DFT results

InScS3 [P63/mmc], (10-10) surface, 3.6 Å film by DFT-PBE -> average distance from each atom to its closest neighbor 2.522 Å, slab thickness d between the centres of the outermost atoms 3.830 Å, minimum nearest-neighbour distance 2.384 Å
AgLaO2 [P6_3/mmc, No. 194], (11-20) surface plane, 9.6 Å film by DFT-r2SCAN -> E_vac − E_CBM 1.5 eV
AuCu3-type YIn3 [Pm-3m] by DFT-PBE -> DOS within ~0.2 eV of EF 0.464 states/eV per atom
MoTi [Pm-3m, No. 221], vanadium incorporated on the Mo sublattice, 1 in 16 by DFT-PBEsol -> substitution energy 0.2 eV
InGa5As5Sb [P3m1], neutral Sb-on-Ga antisite (site 5 of 5), 36-atom cell, from the pure elements by PBE+D3(BJ) (remark: doubtful: it includes the strain energy of another functional's geometry) -> formation energy 2.2 eV
RuTa [R-3m, No. 166], (11-20) surface plane, 5.8 Å film by DFT-PBEsol -> average distance from each atom to its closest neighbor 2.601 Å, slab thickness d between the centres of the outermost atoms 4.225 Å, minimum nearest-neighbour distance 2.550 Å
NbAsBr [Cm, No. 8] by DFT-PBE (remark: doubtful: the cells may differ in a second way, such as a distortion that only some of them made, so their differences needn't come from the stated change) -> Br–neighbour distance averaged over the 2 closest atoms 2.666 Å
stishovite (SiO2) [P4_2/mnm, No. 136], (001) surface plane, 5.4 Å film by DFT-PBEsol -> E_vac − E_VBM 8.0 eV [observed: SiO2 (amorphous): ionisation energy 9.4 eV]